Calculated properties

Ti at the Σ5 (310)[001] symmetric tilt grain boundary in fcc Al, one solute atom per 1.01 nm² / r²SCAN (remark: not checked against measurements; may depend on the cell's size) / FS segregation energy with the solute in its most stable site on either fracture surface, substitutional site in bulk Al as zero (negative = bound) -0.03 eV